Simulation summary

Within LAK on r²SCAN geometries, BP (F-43m) with 3.12% of the B atoms replaced by Si (1.3×10²¹ cm⁻³) (periodic array of neutral dopants, at the undoped r2SCAN lattice, no spin-orbit coupling) (remark: not checked against measurements) is found to have a band velocity relative to the undoped band's (corrected for the array's band folding, at the Fermi surface) of 0.98, a spectral weight kept by the unfolded band (at the Fermi surface) of 96 %, a share of the band on Si (at the Fermi surface) of 3.8 % and a share of the band on the replaced atom before doping (at the Fermi surface) of 1.2 %.
orthorhombic Pmc2₁ MgZnO₂ with Cl at 1.3×10²¹ cm⁻³ on 3.12% of O sites (ordered alloy, periodic array of neutral dopants, site beside 2 Mg and 2 Zn, at the undoped r2SCAN lattice, site symmetry m, no spin-orbit coupling) was studied in r2SCAN meta-GGA (remark: not checked against measurements; another form is close in energy, and other methods may prefer it), where its band velocity relative to the undoped band's (corrected for the array's band folding, at the Fermi surface) equals 0.99, its spectral weight kept by the unfolded band (at the Fermi surface) equals 98 %, its share of the band on Cl (at the Fermi surface) equals 1.7 % and its share of the band on the replaced atom before doping (at the Fermi surface) equals 2.1 %.
InSb (F-43m) with Cd on 1.56% of the In sites (2.3×10²⁰ cm⁻³) (periodic array of neutral dopants, at the undoped r2SCAN+rVV10 lattice, no spin-orbit coupling) was studied in LAK on r²SCAN geometries (remark: not checked against measurements), where its band velocity relative to the undoped band's (corrected for the array's band folding, at the Fermi surface) equals 0.98, its spectral weight kept by the unfolded band (at the Fermi surface) equals 96 %, its share of the band on Cd (at the Fermi surface) equals 1.0 % and its share of the band on the replaced atom before doping (at the Fermi surface) equals 0.3 %.
rhombohedral (R3m) InGaZnO₄ in which 4% of the Zn is replaced by Zr ([Zr] = 4.9×10²⁰ cm⁻³) (crystal with Ga and Zn in separate layers, periodic array of neutral dopants, at the undoped r2SCAN lattice, no spin-orbit coupling) was studied in r2SCAN meta-GGA (remark: not checked against measurements), where its band velocity relative to the undoped band's (corrected for the array's band folding, at the Fermi surface) equals 1, its spectral weight kept by the unfolded band (at the Fermi surface) equals 98 %, its share of the band on Zr (at the Fermi surface) equals 0.2 % and its share of the band on the replaced atom before doping (at the Fermi surface) equals 0.3 %.